Calculated properties

| Compound | Case | Method | Remark | Molecular adsorption energy (negative if bound) [eV] |
|---|---|---|---|---|
| pristine W(110) | H2 adsorbed on a full inhibitor layer of diethyl sulfide (bound by Et2S → C2H5S* + C2H5*; 2.7 per nm²), 1.48 nm² cell | optB88-vdW//r2SCAN+rVV10 | r2SCAN+rVV10 missed its lab check on layers' densities and losses; the reference surface relaxed to a lower form | -0.07 |
| a-HfO2 (6.7 OH/nm²) | (dimethylamino)dimethyl(3,3,3-trifluoropropyl)silane adsorbed, 1.19 nm² cell | rev-vdW-DF2//r2SCAN+rVV10 | not checked against measurements; one patch of a glass that a learned potential made | -1.04 |
| TiN(111) with 1 ML of O in the next N positions and H on 1/3 of the O, holding the O-WCl4* left by O-H* + WCl5 → O-WCl4* + HCl | H2 adsorbed, 0.93 nm² cell | rev-vdW-DF2//r2SCAN+rVV10 | not checked against measurements; the precursor's own reaction is doubtful | 0.07 |
| amorphous SiO2 with 4.1 OH per nm² | HfCl4 adsorbed on a full inhibitor layer of (tert-butyl)(dimethylamino)dimethylsilane (bound by SiMe2(tBu)(NMe2) + H* → SiC6H15* + C2H7N; 2.1 per nm²), 1.45 nm² cell | HSE06-D3(BJ)//r2SCAN+rVV10 | not checked against measurements; one patch of a glass that a learned potential made; the slab has a lower form | -0.84 |